Calculated properties

LaCmO2Cl2 (P4mm) by r²SCAN -> average QTAIM atomic volume of La 18.7 Å^3, average QTAIM atomic volume of Cm 18.0 Å^3, average QTAIM atomic volume of O 12.4 Å^3, average QTAIM atomic volume of Cl 25.9 Å^3